Simulation summary

r²SCAN predicts that RbCd2GaO4 in I-42m has a mean Bader basin volume (Rb) of 21.2 Å³, a mean Bader basin volume (Cd) of 17.2 Å³, a mean Bader basin volume (Ga) of 8.9 Å³ and a mean Bader basin volume (O) of 14.7 Å³.
r²SCAN gives tetragonal Ca₂PdSi₂ in P4/mbm, #127 a mean Bader basin volume (Ca) of 13.8 Å³, a mean Bader basin volume (Pd) of 26.3 Å³ and a mean Bader basin volume (Si) of 23.8 Å³.
r²SCAN gives orthorhombic LaZn₂AlSi in Imm2, #44 a mean Bader basin volume (La) of 22.4 Å³, a mean Bader basin volume (Zn) of 18.2 Å³, a mean Bader basin volume (Al) of 11.7 Å³ and a mean Bader basin volume (Si) of 24.8 Å³.
r²SCAN predicts that orthorhombic NiInPaS₃ in Cmcm, #63 has a mean Bader basin volume (Ni) of 12.8 Å³, a mean Bader basin volume (In) of 27.8 Å³, a mean Bader basin volume (Pa) of 18.7 Å³ and a mean Bader basin volume (S) of 25.7 Å³.